Simulation summary

inverse perovskite NSm3Sn by r2SCAN meta-GGA -> shear modulus 59 GPa, Young's modulus 145 GPa
SmRhZn (Pnma) by r2SCAN meta-GGA (remark: 4f moments left out) -> net moment 0.0 μB/atom
Ga3Ru4Ta (I4/mmm) by r2SCAN+rVV10 -> volume 14 Å³/atom
Bi4In16OTe12 (Pm), without spin polarization by r2SCAN+rVV10 -> energy of formation -0.3 eV/atom